crystal  space group  system  functional  mean interatomic distance between chromium and its 14 nearest neighbouring atoms [angstrom]
Nb2V2CrMoAl2  Pmn21  2 + 2 superlattice  DFT-r2SCAN  2.856